Computed values

At the PET-MAD-S 1.6 (machine-learned potential) level, SnGeC6 (P3m1) shows an incompressibility of 200 GPa.

At the MACE-MPA-0 (machine-learned potential) level, VHf2NbC4 (Pmmm) shows an incompressibility of 272 GPa.